MS2 gives W$_{10}$O$_{29}$ (P2/m) a spin moment of W of 0.00 μB.